Simulation summary

Task: estimate the DFT-HSE06 result for ordered ScTa$_{0.5}$Nb$_{0.5}$O$_4$ (space group C2, monoclinic) (remark: doubtful: it includes the strain energy of another functional's geometry).
Answer: alloy formation enthalpy from the C2/c parent compounds ScTaO$_4$ and ScNbO$_4$ 0.236 meV atom⁻¹